Simulation summary

When the B_C-F_i associate in 4H-SiC (4H polytype, charge 0, on the C site with 4 Si at 1.89 Å) is calculated with DFT-r2SCAN, the mean Bader charge per atom for 2 Si atoms lying 3.3 Å from the defect center is 2.73 e, the net Bader charge of one carbon atom located 3.4 Å from the centre of the defect is -2.77 e, the net Bader charge of one silicon atom located 3.5 Å from the centre of the defect is 2.72 e, the mean Bader charge per atom for 2 C atoms lying 3.5 Å from the defect center is -2.73 e, the net Bader charge of one silicon atom located 4.7 Å from the centre of the defect is 2.73 e and the net Bader charge of one carbon atom located 4.8 Å from the centre of the defect is -2.73 e.
When an In atom (bonded to 6 O at 2.11 to 2.35 Å) in amorphous multicomponent oxide with In, Ga and Zn cations in a mole ratio of 3:1:2 (defect-free, quenched sample 5) is calculated with HSE06 on r2SCAN geometries (remark: such values missed their lab check, which had only other elements; a learned potential made the glass), the C_Q(¹¹⁵In) is 194 MHz.
When isopropoxodimethylaluminium adsorbed on amorphous Si3N4 surface with 4.3 NH2 nm⁻² and 4.3 NH nm⁻² (1.16 nm² cell) is calculated with r2SCAN+rVV10 (remark: not checked against measurements; one patch of a glass that a learned potential made; the slab has a lower form), the energy of molecular adsorption, with negative values meaning bound is -1.98 eV.
When an O atom (bonded to 1 In, 1 Ga and 2 Zn; 2.83 Å from the defect) at an O vacancy (charge +2; the missing O was bonded to 2 In, 1 Ga and 1 Zn; nearest metals Ga at 2.1 Å, Zn at 2.4 Å, In at 2.4 Å, In at 2.6 Å and Ga at 3.2 Å) in amorphous In-Ga-Zn oxide (In:Ga:Zn = 2:1:2) is calculated with DFT-r2SCAN (remark: such values missed their lab check; a learned potential made the glass), the C_Q (e²qQ/h) of ¹⁷O is 3.76 MHz and the asymmetry η_Q of the quadrupole coupling tensor is 0.87.